- YCoRhB2C (space group I-4m2): RPA@r2SCAN YRh2B2C–YCo2B2C mixing energy (I4/mmm endmembers as reference) -2.861 meV atom⁻¹
- Y2Co3RhB4C2 (space group C222, orthorhombic): OFR2 (remark: doubtful: it includes the strain energy of another functional's geometry) YRh2B2C–YCo2B2C mixing energy (I4/mmm endmembers as reference) 5.085 meV atom⁻¹